First-principles data

When tetragonal MnPb4Se2Te3 [I4mm, #107] is calculated with HSE06 (remark: not the ground state), the calculated energy gap is 0.83 eV.
We ran HSE06 on monoclinic AuPtSe2 [P2/m, #10] and found that its calculated energy gap is 0.00 eV.
When cubic NiOSe [P213, #198] is calculated with PBEsol, the calculated energy gap is 0.00 eV.
When Cs3Ag2I [P4/mmm] (-3% uniaxial strain along [100]) is calculated with HSE06, the calculated energy gap is 0.40 eV.